ordered MgS₀.₅Te₀.₅ [#26] was studied in HSE06, where its calculated bandgap equals 2.97 eV.

PbBeS2 [R-3m] (at 1.5 GPa) was studied in optB88-vdW, where its calculated bandgap equals 0.00 eV.